DFT results

HSE06 hybrid DFT predicts that vacancy-compensated monoclinic P21/c ZrO2 (12.5 cation% La, 3.12% of O sites vacant) with the dopants in successively filled adjacent cation layers perpendicular to [010] of the polar phase (stress-free, Zr28La4O62 cell) has a ⟨ε^S⟩, static relative permittivity of 21.7, a lowest eigenvalue of the clamped static dielectric tensor of 19.0, an ε2^S (static, ε1^S ≤ ε2^S ≤ ε3^S, principal values) of 22.3 and a largest principal low-frequency dielectric constant, clamped (fixed strain) of 23.6.

r²SCAN+rVV10 predicts that ZrO2 with the monoclinic P21/c structure and 6.25% cationic substitution by Ge (clamped to the polar phase's (001) plane at 0% biaxial strain, in its own lowest orientation, one quasi-random Zr30Ge2O64 cell) (remark: not checked against measurements) has a ⟨ε^S⟩, static relative permittivity of 20.3, a static ε^S33 in the film frame, long axis along the normal and twofold axis in the plane of 16.9, a mean high-frequency relative permittivity of 4.89, a lowest eigenvalue of the clamped static dielectric tensor of 16.8, an ε2^S (static, ε1^S ≤ ε2^S ≤ ε3^S, principal values) of 21.9 and a largest principal low-frequency dielectric constant, clamped (fixed strain) of 22.2.

DFT (PBEsol) predicts that ZrO2 with the monoclinic P21/c structure and 6.25% cationic substitution by Si (clamped to the polar phase's (001) plane at +1% biaxial strain, in its own lowest orientation, one quasi-random Zr30Si2O64 cell) (remark: not checked against measurements) has a ⟨ε^S⟩, static relative permittivity of 19.4, a static permittivity normal to the film at fixed strain, with its long axis in the film's plane and its twofold axis in the film's plane of 21.9, a mean high-frequency relative permittivity of 5.17, a lowest eigenvalue of the clamped static dielectric tensor of 16.8, an ε2^S (static, ε1^S ≤ ε2^S ≤ ε3^S, principal values) of 19.3 and a largest principal low-frequency dielectric constant, clamped (fixed strain) of 21.9.

r²SCAN+rVV10 with PBEsol's Born charges and ε∞ predicts that (Y, Li) co-doped rutile TiO2 (2 Ti-site Y and 2 interstitial Li in 8 f.u.) (lowest arrangement found, stress-free, space group Ima2, the ideal rutile cell's axes a ≤ b, single domain at 0 K and fixed strain) (remark: this method missed its lab check; functionals disagree over twofold along one direction; functionals disagree on how polar it is; the cell is polar, so this may be a frozen ferroelectric's response; undoped rutile TiO2 comes out much too soft) has a mean static dielectric constant ε0 of 37.2, a static dielectric constant ε0 in the a direction of 35.1, an εb(0) of 35.1 and a zero-frequency relative permittivity for E ∥ c of 41.3.

r2SCAN meta-GGA gives tetragonal (P42/nmc) ZrO2 with La on 6.25% of the cation sites and Mo on 3.12% of the cation sites (stress-free, one quasi-random Zr29La2MoO64 cell) (remark: the same calculation in r2SCAN+rVV10 missed its lab check) a ⟨ε^S⟩, static relative permittivity of 43.8, a lowest eigenvalue of the clamped static dielectric tensor of 23.0, an ε2^S (static, ε1^S ≤ ε2^S ≤ ε3^S, principal values) of 50.7 and a largest principal low-frequency dielectric constant, clamped (fixed strain) of 57.7.

r²SCAN+rVV10 with PBEsol's Born charges and ε∞ predicts that a periodic (110) heterostructure of alternating B1-phase MgO and BeO layers (4 and 2 cation planes in turn, stress-free, space group P21, pseudocubic axes a ≤ b, single domain at 0 K and fixed strain) (remark: not checked against measurements; r2SCAN+rVV10 misses the rise in permittivity seen in real (Be,Mg)O films) has a mean static dielectric constant ε0 of 9.50, a cross-plane static dielectric constant κ of 7.90, a static dielectric constant ε0 in the a direction of 9.90, an εb(0) of 7.50 and a zero-frequency relative permittivity for E ∥ c of 11.1.

r2SCAN meta-GGA predicts that ZrO2 with the monoclinic P21/c structure and 6.25% cationic substitution by Ti (clamped to the polar phase's (001) plane at +2% biaxial strain, in its own lowest orientation, one quasi-random Zr30Ti2O64 cell) (remark: not checked against measurements) has a ⟨ε^S⟩, static relative permittivity of 21.7, a static permittivity normal to the film at fixed strain, with its long axis in the film's plane and its twofold axis in the film's plane of 25.4, a mean high-frequency relative permittivity of 4.93, a lowest eigenvalue of the clamped static dielectric tensor of 17.5, an ε2^S (static, ε1^S ≤ ε2^S ≤ ε3^S, principal values) of 22.1 and a largest principal low-frequency dielectric constant, clamped (fixed strain) of 25.6.

r²SCAN+rVV10 with PBEsol's Born charges and ε∞ predicts that Si-doped anatase TiO2 (1 Si replacing Ti per 8 f.u.) ((001) film at 0% biaxial strain, space group P-42m, the ideal anatase cell's axes a ≤ b, single domain at 0 K and fixed strain) (remark: this method missed its lab check) has a mean static dielectric constant ε0 of 36.6, a static relative permittivity along the film normal of 23.9, a static dielectric constant ε0 in the a direction of 43.0, an εb(0) of 43.0 and a zero-frequency relative permittivity for E ∥ c of 23.9.

r²SCAN+rVV10 with PBEsol's Born charges and ε∞ predicts that perovskite-type CaTiO3 in which lanthanum replaces 4 of the calcium atoms and gallium replaces 4 of the titanium atoms in 8 formula units (one quasi-random cell, stress-free, space group P1, pseudocubic axes a ≤ b ≤ c, single domain at 0 K and fixed strain) (remark: this method missed its lab check; the perovskite cell's tilts and polarity may come from its cation order; the cell is polar, so this may be a frozen ferroelectric's response; r2SCAN+rVV10 overestimates undoped CaTiO3's permittivity) has a mean static dielectric constant ε0 of 64.2, a static dielectric constant ε0 in the a direction of 65.8, an εb(0) of 85.5 and a zero-frequency relative permittivity for E ∥ c of 41.4.

r²SCAN+rVV10 with PBEsol's Born charges and ε∞ predicts that anatase TiO2 co-doped with 1 Be substituting for Ti and 2 interstitial H per 16 formula units (lowest arrangement found, stress-free, space group P1, the ideal anatase cell's axes a ≤ b, single domain at 0 K and fixed strain) (remark: this method missed its lab check) has a mean static dielectric constant ε0 of 44.7, a static dielectric constant ε0 in the a direction of 50.0, an εb(0) of 58.7 and a zero-frequency relative permittivity for E ∥ c of 25.4.

HSE06 hybrid DFT gives tetragonal (P42/nmc) Hf0.5Zr0.5O2 with Al on 6.25% of the cation sites, Ga on 6.25% of the cation sites and compensating vacancies on 3.12% of the O sites (stress-free, one quasi-random Hf14Zr14Al2Ga2O62 cell) (remark: the same calculation in r2SCAN+rVV10 missed its lab check; the tetragonal cell is distorted, and is tetragonal only on average) a ⟨ε^S⟩, static relative permittivity of 28.1, a lowest eigenvalue of the clamped static dielectric tensor of 18.5, an ε2^S (static, ε1^S ≤ ε2^S ≤ ε3^S, principal values) of 27.6 and a largest principal low-frequency dielectric constant, clamped (fixed strain) of 38.3.

r²SCAN+rVV10 gives P42/nmc-phase Hf0.5Zr0.5O2 whose cation sites are 6.25% Y and whose O sites are 1.56% vacant, the vacancies compensating the dopant (clamped to the polar phase's (111) plane at +3% biaxial strain, in its own lowest orientation, one quasi-random Hf15Zr15Y2O63 cell) (remark: this method missed its lab check; the tetragonal cell is distorted, and is tetragonal only on average) a ⟨ε^S⟩, static relative permittivity of 39.7, a strain-clamped static relative permittivity normal to the film, c axis at about 55° to the normal of 25.1, a lowest eigenvalue of the clamped static dielectric tensor of 19.9, an ε2^S (static, ε1^S ≤ ε2^S ≤ ε3^S, principal values) of 35.9 and a largest principal low-frequency dielectric constant, clamped (fixed strain) of 63.2.

DFT (PBEsol) gives Y-doped rutile TiO2 with 4 Y replacing Ti and 2 O vacancies per 8 formula units (lowest arrangement found, stress-free, space group P1, the ideal rutile cell's axes a ≤ b, single domain at 0 K and fixed strain) (remark: the same calculation in r2SCAN+rVV10 missed its lab check; the rutile cell is probably only metastable; undoped rutile TiO2 comes out much too soft) a mean static dielectric constant ε0 of 17.3, a static dielectric constant ε0 in the a direction of 14.6, an εb(0) of 17.3 and a zero-frequency relative permittivity for E ∥ c of 19.8.

DFT-LDA predicts that anatase TiO2 with 1 Zn for Ti and 1 O vacancy in 8 formula units (lowest arrangement found, stress-free, space group Cm, the ideal anatase cell's axes a ≤ b, single domain at 0 K and fixed strain) (remark: the same calculation in r2SCAN+rVV10 missed its lab check; the cell is polar, so this may be a frozen ferroelectric's response) has a mean static dielectric constant ε0 of 39.7, a static dielectric constant ε0 in the a direction of 33.3, an εb(0) of 63.1 and a zero-frequency relative permittivity for E ∥ c of 22.6.

DFT-LDA predicts that rutile TiO2 ((101) film at +1% biaxial strain, space group P21/c, the ideal rutile cell's axes, single domain at 0 K and fixed strain) (remark: the same calculation in r2SCAN+rVV10 missed its lab check; undoped rutile TiO2 comes out much too soft) has a mean static dielectric constant ε0 of 425, a static relative permittivity along the film normal of 404, a static dielectric constant ε0 in the a direction of 314, an εb(0) of 319 and a zero-frequency relative permittivity for E ∥ c of 640.

HSE06 hybrid DFT gives monoclinic (P21/c) Hf0.5Zr0.5O2 with Ge on 6.25% of the cation sites and Ti on 6.25% of the cation sites (stress-free, one quasi-random Hf14Zr14Ge2Ti2O64 cell) a ⟨ε^S⟩, static relative permittivity of 20.5, a lowest eigenvalue of the clamped static dielectric tensor of 17.1, an ε2^S (static, ε1^S ≤ ε2^S ≤ ε3^S, principal values) of 21.6 and a largest principal low-frequency dielectric constant, clamped (fixed strain) of 23.0.